| compound | space group | theory | remark | specific surface energy [J m-2] |
|---|---|---|---|---|
| (2 1 1)-oriented Rh2ZnO4 surface | Fd-3m, No. 227 | r2SCAN | may be polar | 1.90 |